crystal; symmetry; experiment; method; result
iron digermanide (FeGe2); Fmmm, #69; FeGe2 (I4/mcm): ordered moment 1 μB (for Fe, 4.2 K, approximate); HISS; "electronic DOS in a window of about ±0.4 eV centered on the Fermi energy 0.216 states/eV per atom; largest single-site spin moment (m_max) 2.784 μ_B"
WHfN2; P-6m2, #187; -; BEEF-vdW; electronic DOS in a window of about ±0.4 eV centered on the Fermi energy 0.426 states/eV per atom